Calculated properties

formula & symmetry & functional & result \\
\hline
Nb$_{2}$MgO$_{4}$ & Pbcn & DFT-r2SCAN & shear modulus 110 GPa; Young's modulus 272 GPa \\
MnFeSi4 & P4/mmm & r2SCAN+DMFT at 600 K with a fixed double counting & resistivity's change with a tenth of the assumed scattering rate 69 % \\